When N2H4 adsorbed on dried amorphous SiO2, with strained, exposed Si and 1.4 free OH per nm² (coverage 0.69 per nm², intact) is calculated with ωB97M-V//r²SCAN+rVV10 (remark: the same calculation in r2SCAN+rVV10 missed its lab check; one small patch, and a learned potential made the glass; the surface is metastable, as it has a lower form), the electronic adsorption energy ΔE_ads, exothermic negative is -1.74 eV.